Calculated properties

DFT-r2SCAN gives $\mathrm{In_{i}}$ diffusion in hafnium oxide (space group Pca2$_{1}$, no. 29) (path: the lowest for long-range travel along one line, charge +1) (remark: a rival form or path lies close; it may have changed its form; not checked against measurements) a migration barrier E$_{m}$ (ε$_{biaxial}$ = +2%, (001) plane) of 1.264 eV.